Q: What does HSE06 on r2SCAN geometries give for an O atom (bonded to 2 Ga and 2 Zn; 3.23 Å from the defect) at interstitial H (charge -1; as H on metal; nearest metals Zn at 1.6 Å, Zn at 2.2 Å, Zn at 2.4 Å, Zn at 2.8 Å and Ga at 2.8 Å) in amorphous Ga-Zn-O with Ga:Zn = 1:1 (remark: such values missed their lab check; a learned potential made the glass; usually not the lowest form at this charge; includes a lasting rearrangement of the glass)?
A: The oxygen-17 quadrupolar coupling C_Q is -2.07 MHz.

Q: What does HSE06 on r2SCAN geometries give for an O atom (bonded to 1 In and 3 Ga at 1.91 to 2.16 Å) in a-InGaZnO (In:Ga:Zn = 4:1:1) (quenched structure 7, no defects) (remark: such values missed their lab check; a learned potential made the glass)?
A: The oxygen-17 quadrupolar coupling C_Q is -3.10 MHz.